Mg$_2$Au$_3$Zn$_4$ (C2/m, #12) by DFT-r2SCAN => number of electrons in occupied 5d states per Au atom 9.8, centroid of the occupied Au 5d PDOS (E$_F$ = 0) -5.41 eV, number of electrons in occupied 3d states per Zn atom 10, centroid of the occupied Zn 3d PDOS (E$_F$ = 0) -7.99 eV
C7H15N3O5 (P21) by r²SCAN+rVV10 => number of electrons in occupied 2p states per C atom 2.5, mean energy of the filled carbon 2p states measured from the valence band edge -5.02 eV, number of electrons in occupied 1s states per H atom 0.6, mean energy of the filled hydrogen 1s states measured from the valence band edge -5.60 eV, number of electrons in occupied 2p states per O atom 4.8, mean energy of the filled oxygen 2p states measured from the valence band edge -2.60 eV
Sc$_5$CuIn$_3$ (P6$_3$/mcm, #193) by DFT-r2SCAN => number of electrons in occupied 5p states per In atom 2.8, centroid of the occupied In 5p PDOS (E$_F$ = 0) -1.71 eV
Heusler Rh$_2$MnSn by DFT-r2SCAN => number of electrons in occupied 4d states per Rh atom 8.5, centroid of the occupied Rh 4d PDOS (E$_F$ = 0) -2.96 eV, number of electrons in occupied 3d states per Mn atom 5.5, centroid of the occupied Mn 3d PDOS (E$_F$ = 0) -3.11 eV, number of electrons in occupied 5s states per Sn atom 1.3, centroid of the occupied Sn 5s PDOS (E$_F$ = 0) -8.92 eV
hexagonal PuH$_3$ (P6$_3$/mmc, #194) by DFT-r2SCAN => number of electrons in occupied 6d states per Pu atom 2.1, mean energy of the filled plutonium 6d states measured from the valence band edge -3.93 eV, number of electrons in occupied 5f states per Pu atom 5.3, mean energy of the filled plutonium 5f states measured from the valence band edge -0.97 eV, number of electrons in occupied 1s states per H atom 1.0, mean energy of the filled hydrogen 1s states measured from the valence band edge -3.87 eV
Co3(AsO4)2 (P21/c) by r²SCAN+U => number of electrons in occupied 3d states per Co atom 7.2, mean energy of the filled cobalt 3d states measured from the valence band edge -2.63 eV, number of electrons in occupied 4s states per As atom 0.5, mean energy of the filled arsenic 4s states measured from the valence band edge -9.59 eV, number of electrons in occupied 4p states per As atom 1.2, mean energy of the filled arsenic 4p states measured from the valence band edge -5.77 eV
C$_7$H$_{15}$B$_{10}$N (P-1, #2) by r²SCAN+rVV10 => number of electrons in occupied 2p states per N atom 3.5, mean energy of the filled nitrogen 2p states measured from the valence band edge -2.72 eV
La$_2$Mg$_{15}$In$_2$ (R-3m, #166) by DFT-r2SCAN => number of electrons in occupied 5p states per In atom 3.3, centroid of the occupied In 5p PDOS (E$_F$ = 0) -2.57 eV
La$_4$Ni$_2$Sn$_5$ (C2/m, #12) by DFT-r2SCAN => number of electrons in occupied 5d states per La atom 2.2, centroid of the occupied La 5d PDOS (E$_F$ = 0) -1.99 eV, number of electrons in occupied 4f states per La atom 0.1, centroid of the occupied La 4f PDOS (E$_F$ = 0) -1.40 eV, number of electrons in occupied 3d states per Ni atom 8.9, centroid of the occupied Ni 3d PDOS (E$_F$ = 0) -1.63 eV
TiPt5As (P4/mmm) by DFT-r2SCAN => number of electrons in occupied 4p states per As atom 3.5, centroid of the occupied As 4p PDOS (E$_F$ = 0) -5.84 eV
KBr2F (P4/mmm) by r²SCAN+rVV10 => number of electrons in occupied 3p states per K atom 6.0, mean energy of the filled potassium 3p states measured from the valence band edge -12.28 eV, number of electrons in occupied 4p states per Br atom 4.9, mean energy of the filled bromine 4p states measured from the valence band edge -2.32 eV, number of electrons in occupied 2p states per F atom 5.7, mean energy of the filled fluorine 2p states measured from the valence band edge -2.95 eV
PrZn$_3$ (Pnma, #62) by DFT-r2SCAN => number of electrons in occupied 5d states per Pr atom 3.1, centroid of the occupied Pr 5d PDOS (E$_F$ = 0) -1.85 eV, number of electrons in occupied 3d states per Zn atom 10, centroid of the occupied Zn 3d PDOS (E$_F$ = 0) -7.24 eV
Hf3NiZn2Al3 (P-62m) by DFT-r2SCAN => number of electrons in occupied 3p states per Al atom 2.7, centroid of the occupied Al 3p PDOS (E$_F$ = 0) -3.59 eV
Y$_3$WB$_7$ (Cmcm, #63) by DFT-r2SCAN => number of electrons in occupied 4d states per Y atom 2.0, centroid of the occupied Y 4d PDOS (E$_F$ = 0) -3.03 eV, number of electrons in occupied 5d states per W atom 4.7, centroid of the occupied W 5d PDOS (E$_F$ = 0) -3.50 eV, number of electrons in occupied 2p states per B atom 2.5, centroid of the occupied B 2p PDOS (E$_F$ = 0) -3.78 eV
La$_2$Sc$_2$Pt$_2$O (I4/mmm, #139) by DFT-r2SCAN => number of electrons in occupied 5d states per La atom 2.2, centroid of the occupied La 5d PDOS (E$_F$ = 0) -2.02 eV, number of electrons in occupied 4f states per La atom 0.2, centroid of the occupied La 4f PDOS (E$_F$ = 0) -2.37 eV, number of electrons in occupied 3d states per Sc atom 1.7, centroid of the occupied Sc 3d PDOS (E$_F$ = 0) -2.75 eV
La$_8$C$_3$N (P6$_3$mc, #186) by DFT-r2SCAN => number of electrons in occupied 2p states per N atom 3.9, centroid of the occupied N 2p PDOS (E$_F$ = 0) -2.84 eV
Sr$_3$Ca$_3$Ag$_4$ (Amm2, #38) by DFT-r2SCAN => number of electrons in occupied 4d states per Ag atom 9.9, centroid of the occupied Ag 4d PDOS (E$_F$ = 0) -5.01 eV
Sr$_2$Pd$_3$PtSi$_4$ (P-4m2, #115) by DFT-r2SCAN => number of electrons in occupied 4d states per Pd atom 9.3, centroid of the occupied Pd 4d PDOS (E$_F$ = 0) -3.95 eV, number of electrons in occupied 5d states per Pt atom 9.0, centroid of the occupied Pt 5d PDOS (E$_F$ = 0) -4.09 eV, number of electrons in occupied 3p states per Si atom 3.0, centroid of the occupied Si 3p PDOS (E$_F$ = 0) -3.32 eV
Sr$_8$AuBi$_5$ (I-4, #82) by r²SCAN+rVV10 => number of electrons in occupied 5d states per Au atom 9.9, mean energy of the filled gold 5d states measured from the valence band edge -4.09 eV, number of electrons in occupied 6s states per Bi atom 1.8, mean energy of the filled bismuth 6s states measured from the valence band edge -9.76 eV, number of electrons in occupied 6p states per Bi atom 4.9, mean energy of the filled bismuth 6p states measured from the valence band edge -1.17 eV
WMo$_5$ (C2/m, #12) by DFT-r2SCAN => number of electrons in occupied 5d states per W atom 4.8, centroid of the occupied W 5d PDOS (E$_F$ = 0) -3.10 eV, number of electrons in occupied 4d states per Mo atom 5.2, centroid of the occupied Mo 4d PDOS (E$_F$ = 0) -3.01 eV
KAg2RuBr8 (P-1) by r²SCAN+rVV10 => number of electrons in occupied 4p states per Br atom 5.3, centroid of the occupied Br 4p PDOS (E$_F$ = 0) -2.45 eV
Cs3SrCd2F9 (P-3m1) by DFT-r2SCAN => number of electrons in occupied 5p states per Cs atom 5.9, mean energy of the filled cesium 5p states measured from the valence band edge -5.20 eV, number of electrons in occupied 4d states per Cd atom 9.9, mean energy of the filled cadmium 4d states measured from the valence band edge -4.85 eV, number of electrons in occupied 2p states per F atom 5.8, mean energy of the filled fluorine 2p states measured from the valence band edge -1.41 eV
Y₃GaOS (P2₁/m, No. 11) by DFT-r2SCAN => number of electrons in occupied 2p states per O atom 4.9, centroid of the occupied O 2p PDOS (E$_F$ = 0) -5.54 eV, number of electrons in occupied 3p states per S atom 4.7, centroid of the occupied S 3p PDOS (E$_F$ = 0) -4.88 eV
Eu$_5$Sn$_3$H (I4/mcm, #140) by DFT-r2SCAN => number of electrons in occupied 5d states per Eu atom 1.4, centroid of the occupied Eu 5d PDOS (E$_F$ = 0) -2.08 eV, number of electrons in occupied 4f states per Eu atom 6.8, centroid of the occupied Eu 4f PDOS (E$_F$ = 0) -0.31 eV, number of electrons in occupied 5s states per Sn atom 1.3, centroid of the occupied Sn 5s PDOS (E$_F$ = 0) -6.80 eV